{"formula": "SiH₃SiH₂* → SiH₃* + SiH₂* on Si-terminated Mo₅Si₃(110)", "xc": "harmonic transition-state theory on optB88-vdW//rev-vdW-DF2", "remark": "the same calculation in rev-vdW-DF2 missed its lab check on barriers", "log10(k_f/s⁻¹) at 200 °C": 5.0, "log10(k_f/s⁻¹) at 300 °C": 6.1, "log10(k_f/s⁻¹) at 400 °C": 6.9, "lg(k_rev/s⁻¹) at 300 °C, site-normalised, unit coverages": 1.5}